Simulation summary

Task: estimate the r²SCAN+D3(BJ)-ATM result for CsHTe (P2_1/m).
Answer: lowest optical phonon at the zone centre (negative if imaginary) 17.16 cm⁻¹, mean electronic relative permittivity 3.183 and long-wavelength refractive index (mean over directions) 1.784

Q: What does MVS give for Ru4PtNi (Cmmm)?
A: The density of states within about 0.2 eV of the Fermi level is 0.969 states/eV per atom.

Q: What does r²SCAN+rVV10 give for TiTa2C2 (Immm)?
A: The volume is 12.6 Å³/atom.

Q: What does optPBE-vdW give for L10 NiFe (P4/mmm) (-3% uniaxial strain along [100]) (remark: doubtful)?
A: The energy relative to the unstrained cell is 10.19 meV/atom.

Task: estimate the GFN1-xTB (tight binding) result for NbWSSe3 (P3m1) (-1.6% biaxial strain in the (0001) plane) (remark: doubtful: it relaxed to a cell whose proportions differ from the given one's by over 8%; without LO-TO splitting).
Answer: highest zone-center phonon frequency 342 cm-1

Task: estimate the DFT-r2SCAN result for MnFe2Si (Fm-3m) (-0.8% biaxial strain in the (110) plane) (remark: without LO-TO splitting).
Answer: highest zone-center phonon frequency 367 cm-1

Q: What does DFT-r2SCAN give for ScPtAs (F-43m)?
A: The density is 9.049 g/cm³, the mean distance to the nearest neighbour is 2.658 Å, the lattice constant a is 6.137 Å and the mean distance from the As site to its 4 nearest neighbours is 2.658 Å.

Task: estimate the DFT-r2SCAN result for BaSe2S (P-42_1m).
Answer: lowest optical phonon at the zone centre (negative if imaginary) 63.22 cm⁻¹

Task: estimate the DFT-r2SCAN result for BaAl2O4 (C2).
Answer: formation energy -3.32 eV/atom
In experiments on BaAl2O4 (hexagonal, P63), the formation enthalpy is -2324.2 kJ/mol (298 K).

Task: estimate the DFT-PBEsol result for Al2S3 (aluminum sulfide) (Imm2).
Answer: calculated smallest direct gap 1.846 eV
In experiments on Al2S3 (α, P61), the band gap is 4.1 eV (300 K).

Q: What does DFT-HSE06 give for R-niobium pentoxide?
A: The calculated smallest direct gap is 4.431 eV.
As measured, Nb2O5 (orthorhombic, Pbam) has a band gap of 3.5 eV.

Q: What does PET-OMat-S (machine-learned potential) give for TiHfZr2 (P4/mmm) (remark: without LO-TO splitting)?
A: The highest zone-center phonon frequency is 171 cm-1.

Task: estimate the DD-RSH-CAM result for ZnHfN2 (I-42d).
Answer: calculated smallest direct gap 4.253 eV

Q: What does HISS give for K2CdSnBi2 (P3m1)?
A: The calculated band gap is 0.00 eV.

Q: What does DFT-PBEsol give for Pb2CdSTe2 (P-3m1)?
A: The calculated band gap is 0.20 eV.

Task: estimate the DFT-PBEsol result for MgZr2Sn (P4/mmm).
Answer: lowest optical phonon at the zone centre (negative if imaginary) 134.9 cm⁻¹